First-principles data

At the PBEsol level, Cd2AsCl (P3m1) (+1% axial strain in the [0001] direction) shows a mean lateral strain ε_lat of -0.163 %.
According to PBE, WCrN (P4/nmm) (+2% axial strain in the [110] direction) has a mean lateral strain ε_lat of -0.454 %.